DFT results

1. Ag2CdGeS4 (Pmn21), Hg substituting for Cd, 1 in 4: hybrid DFT (HSE06) calculated widest DOS gap near the Fermi level E_F 1.648 eV, calculated energy of the lowest unoccupied state relative to the highest occupied state 1.648 eV [observed: undoped Ag2CdGeS4 (orthorhombic, Pna2_1, Pna21): band gap = 2.32 eV]
2. AgAlTe2 (I-42d), W substituting for Ag, 1 in 8: DFT (r2SCAN) (remark: doubtful: a missing or small moment may come from starting with too little spin, or none) calculated widest DOS gap near the Fermi level E_F 0.786 eV, calculated energy of the lowest unoccupied state relative to the highest occupied state 0.000 eV [observed: undoped AgAlTe2 (chalcopyrite, I-42d): band gap = 2.27 eV (300 K)]
3. ordered GaSe0.75S0.25 (Cm, no. 8): PET-MAD-S 1.6+D3(BJ) (machine-learned potential) cell volume per atom 23.6 Å3/atom
4. As3PSe6 (Cm, no. 8): rev-vdW-DF2 cell volume per atom 23.6 Å3/atom
5. HfPdTe4 (P-3m1, no. 164), I substituting for Te (next to 3 Pd), substituted fraction x = 1/16: rVV10 energy of substitution -0.16 eV
6. Fe2IrRh6 (C2/m, no. 12), (100)-oriented surface, 12.4 Å thick layer: CHGNet 0.3.0 (machine-learned potential) surface energy γ 1.48 J/m2
7. ordered Sr3As0.5P0.5Sb (Pmm2, no. 25): PBEsol+D3 E_form -1.20 eV atom⁻¹
8. K4Hf5O12 (P-3m1, no. 164): DFT (r2SCAN) lattice parameter a 5.786 angstrom, c 10.37 angstrom
9. PdNi2P (Cmcm, no. 63): hybrid DFT (HSE06) calculated VBM–CBM gap 0.00 eV
10. Ca3SeC3 (P-6m2): r2SCAN+D3(BJ)-ATM calculated E_g (direct) 2.247 eV
11. L10 FeNi (P4/mmm, no. 123), (110)-oriented surface, 3.5 Å thick layer: DFT (PBEsol) surface energy γ 2.68 J/m2
12. Hf5Si4 (P41212), Sn substituting for Si (site 1 of 2), 1 in 16: hybrid DFT (HSE06) average DOS within approximately ±0.4 eV of the Fermi level 0.407 states/eV per atom
13. NaAg2AsO4 (I-42m, no. 121), (100)-oriented surface, 12.3 Å thick layer: hybrid DFT (HSE06) ionization energy 6.71 eV
14. Nb8Ni (I4/mmm, no. 139), (100)-oriented surface, 19.1 Å thick layer: hybrid DFT (HSE06) (remark: doubtful: it includes the strain energy of another functional's geometry) surface energy γ 2.68 J/m2
15. ScPtGa (P-6m2, no. 187), neutral vacancy on the Ga sublattice, 36 atoms per supercell: DFT (r2SCAN) mean outward relaxation of the nearest neighbours around the defect 0.001 angstrom
16. Ga6AlCN6 (C222_1, no. 20), well-separated dopants: hybrid DFT (HSE06) (remark: doubtful: the moment doesn't fit the electron count, so bands are partly filled on this k-mesh) calculated widest DOS gap near the Fermi level E_F 2.571 eV, calculated energy of the lowest unoccupied state relative to the highest occupied state 0.000 eV, total spin magnetic moment of the cell 0.667 μ_B, highest spin moment of any atom 0.145 μ_B
17. Fe4PtNi3 (R3m, no. 160): PET-OMat-S (machine-learned potential) (remark: without LO-TO splitting) highest optical phonon frequency at Γ 284 cm⁻¹
18. rubidium ozonide (P2_1/c, no. 14), (001)-oriented surface, 3.7 Å thick layer: hybrid DFT (HSE06) calculated E_g (direct) 0.518 eV
19. rock-salt MgSe (Fm-3m), C substituting for Se, 1 in 27: r2SCAN+D3(BJ) total spin magnetic moment of the cell 2 μ_B, highest spin moment of any atom 1.220 μ_B
20. Na3AgAl2B2S8 (C2, no. 5): DSH calculated VBM–CBM gap 4.49 eV
21. ordered Si0.5Ge0.5 (R3, no. 146), neutral vacancy on the Ge sublattice (site 3 of 4), 48-atom host supercell, Si-rich regime: DFT (r2SCAN) E_form 3.08 eV
22. PdPtSn (P-62m, no. 189), Al substituting for Sn (next to 6 Pd and 3 Pt), substituted fraction x = 1/9: DFT (PBEsol) (remark: doubtful: it relaxed to a cell whose proportions differ from the given one's by over 8%) average DOS within approximately ±0.4 eV of the Fermi level 0.339 states/eV per atom
23. VNi2Si3 (P-4m2, no. 115): DFT (r2SCAN) elastic stiffness coefficient c33 272.9 GPa, elastic stiffness coefficient c44 71.06 GPa, Poisson's ratio from the Hill-averaged bulk and shear moduli 0.311
24. Au4Ag3Al (P4/mmm, no. 123), (110)-oriented surface, 4.2 Å thick layer: hybrid DFT (HSE06) WF 4.61 eV
25. Np2Se5 (P4_2/nmc, no. 137), (001)-oriented surface, 5.2 Å thick layer: MACE-MPA-0 (machine-learned potential) surface energy γ 0.38 J/m2
26. ScHfP2 (R-3m, no. 166), (10-10)-oriented surface, 10.6 Å thick layer: hybrid DFT (HSE06) WF 4.15 eV
27. In5AlP4Sb2 (P1, no. 1), Ge substituting for P (site 2 of 4), substituted fraction x = 1/8: DFT (PBEsol) calculated energy of the lowest unoccupied state relative to the highest occupied state 0.000 eV
28. CsCl2 (I4/mmm, no. 139), neutral vacancy on the Cl sublattice (6-fold site), 30-atom host supercell, Cl-rich regime: DFT (r2SCAN) E_form 1.07 eV
29. ZrTa5Ru6 (P2/m): hybrid DFT (HSE06) calculated VBM–CBM gap 0.00 eV
30. La4As2SbBi (P2/m), neutral La vacancy (next to 3 As, 1 Bi and 2 Sb), 32-atom cell: r2SCAN+SOC average DOS within approximately ±0.4 eV of the Fermi level 0.209 states/eV per atom
31. BaPdSn3, (100) film, about 10 Å thick, with Ni for the outermost Pd: DFT (r2SCAN) (remark: doubtful) average DOS within approximately ±0.2 eV of the Fermi level 0.501 states/eV per atom
32. Ag2Al (P4/nmm, no. 129), Cu substituting for Ag (next to 12 Ag), substituted fraction x = 1/16: r2SCAN+SOC (remark: doubtful: it includes the strain energy of another functional's geometry) energy of substitution 0.42 eV